With HSE06 on r2SCAN geometries, we obtain for an extra Li atom in amorphous SiO2 of ordinary density, built by bond switching (charge +1, Fermi level at mid-gap, mean over cells' lowest sites) (remark: not checked against measurements; the glass is a bond-switching model) a solution energy relative to a free Li atom of -3.52 eV. With optB86b-vdW on r2SCAN geometries, we obtain for interstitial Mo in WC (P-6m2) (remark: not checked against measurements) a heat of solution of Mo from bulk molybdenum of 11.01 eV. With optB86b-vdW on r2SCAN geometries, we obtain for Ru at the Ni position in nickel monoaluminide (NiAl) (Pm$\bar{3}$m) (remark: not checked against measurements) a dissolution energy of Ru with elemental bulk Ru and Ni as reference states of 0.08 eV. With r²SCAN, we obtain for an extra Ge atom in hydrogenated amorphous silicon carbonitride (SiCN:H) with 39% H (charge +1, Fermi level at mid-gap, mean over cells' lowest sites) (remark: not checked against measurements; the glass is a bond-switching model) a heat of solution relative to bulk Ge of 2.61 eV and a solution energy relative to a free Ge atom of -1.26 eV. With PBE0-D3(BJ) on r2SCAN+rVV10 geometries, we obtain for one CO molecule in Si$_{30}$C$_{10}$O$_{55}$H$_{30}$ model of organosilicate glass (SiCOH) with a methyl-to-silicon ratio of 1:3 (energetically preferred site in one glass model, centered 3.27 Å from the nearest atom of the unperturbed network, closest approach O–H at 2.89 Å) (remark: not checked against measurements; the glass is a bond-switching model; a lower site may be missing) an energy of solution from the gas phase (negative if energetically favourable) of -0.32 eV. Calculations on La at the Sc position in scandium trialuminide (Al$_3$Sc) (Pm$\bar{3}$m) (chemical potentials bounded by the elemental phases or spontaneous vacancy formation, competing compounds not considered) with PBEsol on r2SCAN geometries (remark: not checked against measurements) yield an E$_{sol}$(La), Al-rich, μ_La = E$_{bulk}$(La) of -0.72 eV and an E$_{sol}$(La), Sc-rich, μ_La = E$_{bulk}$(La) of 1.17 eV. Calculations on one Kr atom in densified a-SiO$_2$ (energetically preferred site in one glass model, centered 2.42 Å from the nearest atom of the unperturbed network, closest approach Kr–O at 2.82 Å) with r2SCAN on r2SCAN+rVV10 geometries (remark: not checked against measurements; the glass is a bond-switching model) yield an energy of solution from the gas phase (negative if energetically favourable) of 0.88 eV. Calculations on one Ar atom in Si$_4$O$_5$N$_2$ in the amorphous state (energetically preferred site in one glass model, centered 2.85 Å from the nearest atom of the unperturbed network, closest approach Ar–O at 2.94 Å) with rev-vdW-DF2 on r2SCAN+rVV10 geometries (remark: not checked against measurements; a learned potential made the glass) yield an energy of solution from the gas phase (negative if energetically favourable) of -0.02 eV. Calculations on an extra Mo atom in hydrogenated amorphous silicon nitride (SiN:H) with 20% H (charge +1, Fermi level at mid-gap, mean over cells' lowest sites) with r2SCAN+rVV10 on r2SCAN geometries (remark: not checked against measurements; the glass is a bond-switching model) yield a heat of solution relative to bulk Mo of 2.75 eV and a solution energy relative to a free Mo atom of -3.24 eV. With rev-vdW-DF2 on r2SCAN+rVV10 geometries, we obtain for one N2 molecule in a-C:H with 36 at.% H (modeled as C$_{96}$H$_{54}$) (energetically preferred site in one glass model, centered 2.86 Å from the nearest atom of the unperturbed network, closest approach N–H at 2.62 Å) (remark: not checked against measurements; the glass is a bond-switching model; for the intact gas, which may also react with the glass) an energy of solution from the gas phase (negative if energetically favourable) of -0.35 eV. Calculations on one Kr atom in Al$_2$O$_3$ in the amorphous state (energetically preferred site in one glass model, centered 2.48 Å from the nearest atom of the unperturbed network, closest approach Kr–O at 2.71 Å) with rev-vdW-DF2 on r2SCAN+rVV10 geometries (remark: not checked against measurements; a learned potential made the glass) yield an energy of solution from the gas phase (negative if energetically favourable) of 1.35 eV. With RPBE on r2SCAN geometries, we obtain for Ge at the Si position in tantalum disilicide (TaSi$_2$) (P6$_2$22) (remark: not checked against measurements) a dissolution energy of Ge with elemental bulk Ge and Si as reference states of 0.53 eV. With RPBE on r2SCAN geometries, we obtain for Cu at the W position in tungsten mononitride (WN) (Pm$\bar{3}$m) (chemical potentials bounded by the elemental phases or spontaneous vacancy formation, competing compounds not considered) (remark: not checked against measurements) an E$_{sol}$(Cu), W-rich, μ_Cu = E$_{bulk}$(Cu) of 2.94 eV and an E$_{sol}$(Cu), N-rich, μ_Cu = E$_{bulk}$(Cu) of 2.46 eV. Calculations on an extra La atom in hydrogenated amorphous silicon nitride (SiN:H) with 20% H (charge +1, Fermi level at mid-gap, mean over cells' lowest sites) with r²SCAN (remark: not checked against measurements; the glass is a bond-switching model; the guest binds to a flaw of the glass in some cells) yield a heat of solution relative to bulk La of -3.17 eV and a solution energy relative to a free La atom of -7.10 eV. With PBEsol on r2SCAN geometries, we obtain for an extra iridium atom in fluorosilicate glass (SiOF) with F content of 7% (net charge -1, Fermi energy at midgap, cell average over ground-state sites) (remark: not checked against measurements; the glass is a bond-switching model) a heat of solution relative to bulk Ir of 6.12 eV and a solution energy relative to a free Ir atom of -2.26 eV. With PBEsol on rescaled r2SCAN geometries, we obtain for Cl bound to the Rh vacancy in rhodium aluminide (RhAl) (Pm$\bar{3}$m) (Cl neighbouring 8 Al and 5 Rh, vacancy creation included, Cl from HCl precursor giving off H$_2$, Rh removed to its elemental phase) (remark: not checked against measurements) a solution energy E$_{sol}$ excluding zero-point energy of 5.15 eV and a solution energy including r2SCAN zero-point energy of 5.13 eV.